Calculated properties

PBEsol run on O9Pb3SnTi2 (P4mm), (100)-plane biaxial strain: +1% finished: lattice parameter c = 12.55 Å, ρ_calc = 8.323 g/cm3, mean nearest-neighbour distance = 2.047 Å, shortest Pb–X distance (X in the first shell) = 2.505 Å, distance from Pb to its farthest first-shell neighbor = 3.159 Å, out-of-plane strain ε⊥ for the (100) orientation = -0.801 %
PBE0 run on ordered In0.25Ga0.25Al0.5P (P3m1) finished: calculated minimum direct band gap = 2.628 eV
PBE run on NaLaHf2O6 (P4/mmm) finished: calculated Eg = 3.59 eV
PET-MAD-S 1.6 (machine-learned potential) run on calcite-type indium borate, (0001)-plane biaxial strain: -1.5% finished: strain energy = 4.758 meV atom⁻¹, average in-plane stress (tensile positive) = -4.912 GPa